Simulation summary

[the RPA on formation and cohesion (on r2SCAN's orbitals)] Y3Pd4As4 in Immm: cohesive energy E_coh from ACFDT-RPA = 4.62 eV atom⁻¹
[the RPA on formation and cohesion (on r2SCAN's orbitals)] trigonal Na2BaMgP2O8 in P-3, no. 147: cohesive energy E_coh from ACFDT-RPA = 5.09 eV atom⁻¹, E_f (RPA) = -2.84 eV atom⁻¹
[the RPA on formation and cohesion (on r2SCAN's orbitals)] Nb2Fe3Co in P63/mmc: cohesive energy E_coh from ACFDT-RPA = 5.25 eV atom⁻¹
[the RPA on formation and cohesion (on r2SCAN's orbitals)] CoGa2 in I4/mcm: cohesive energy E_coh from ACFDT-RPA = 3.37 eV atom⁻¹
[the RPA on formation and cohesion (on r2SCAN's orbitals)] triclinic Mg2B2O5: cohesive energy E_coh from ACFDT-RPA = 5.82 eV atom⁻¹, E_f (RPA) = -2.91 eV atom⁻¹
[the RPA on formation and cohesion (on r2SCAN's orbitals)] herzenbergite (SnS): cohesive energy E_coh from ACFDT-RPA = 3.55 eV atom⁻¹; vs measured: cohesive energy = 682 kJ/mol (heats of formation)
[the RPA on formation and cohesion (on r2SCAN's orbitals)] tetragonal HfSiS in P4/nmm, no. 129: cohesive energy E_coh from ACFDT-RPA = 5.73 eV atom⁻¹, E_f (RPA) = -1.21 eV atom⁻¹
[the RPA on formation and cohesion (on r2SCAN's orbitals)] orthorhombic Sc-Al compound Sc5Al in Cmmm, no. 65: cohesive energy E_coh from ACFDT-RPA = 3.96 eV atom⁻¹, E_f (RPA) = -0.139 eV atom⁻¹